First-principles data

r²SCAN+rVV10 run on Pnnm Bi2O2S(110) on Fm-3m BaF2(111) finished: work of separation per unit area = 0.31 J/m^2, shortest nearest-neighbor distance across the interface = 2.61 Å, interfacial dipole shift = 0.35 eV
r²SCAN+rVV10 run on Ba2ZnO3(001) covered by MoSi2(101) (remark: this method failed a lab check: work of separation) finished: work of separation per unit area = 1.41 J/m^2
r²SCAN+rVV10 run on Mg2Ge(110) covered by FeAl6(100) finished: shortest nearest-neighbor distance across the interface = 2.62 Å, interfacial dipole shift = 0.16 eV
r²SCAN+rVV10 run on Mg3P2(110) covered by OsAl2(101) finished: work of separation per unit area = 1.95 J/m^2, shortest nearest-neighbor distance across the interface = 2.34 Å, interfacial dipole shift = 0.38 eV
r²SCAN+rVV10 run on Pt2Si(112) covered by CoGe2(110) finished: work of separation per unit area = 2.80 J/m^2, shortest nearest-neighbor distance across the interface = 2.16 Å, contact potential = -0.79 eV
dielectric-dependent PBE0 run on amorphous Al0.6Y0.4O1.5 on GaAs (remark: a learned potential made the glass; this method failed its lab check) finished: calculated band-gap energy of the gate insulator = 6.635 eV
r²SCAN run on ScIr on SiGe(110) finished: γ_int = 0.51 J/m^2
r²SCAN+rVV10 run on BaS3(100) covered by Ir(111) (remark: this method failed a lab check: work of separation) finished: work of separation per unit area = 2.00 J/m^2
r²SCAN+rVV10 run on P-3m1 CaMg2As2(0001) on P-3m1 TiS2(0001) finished: work of separation per unit area = 0.74 J/m^2, shortest nearest-neighbor distance across the interface = 2.48 Å, interfacial dipole shift = -1.92 eV
HSE06 + spin-orbit coupling run on In0.25Al0.75P/AlAs0.75P0.25 heterostructure, coherently strained to (001)-oriented GaAs finished: CBO (second layer relative to the first layer) = 0.084 eV, VBO (first layer relative to the second layer) = -0.193 eV, calculated bandgap of the first layer = 2.049 eV, calculated bandgap of the second layer = 1.941 eV
r²SCAN+rVV10 run on Al3Sc(111) on ZrC(001) (rock salt structure) finished: interface separation energy = 2.09 J/m^2, Wad (capped at 2γ_metal) = 2.09 J/m^2, equilibrium contact angle = 67 deg, metal–substrate distance = 2.44 Å
r²SCAN+rVV10 run on Pd(111) covered by MgF2(101) (remark: an idealized interface; this method failed its lab check) finished: inverse interface capacitance 1/Ci (ions frozen) = 1.5 m²/F, excess equivalent oxide thickness Δteq at fixed ionic positions = 0.5 Å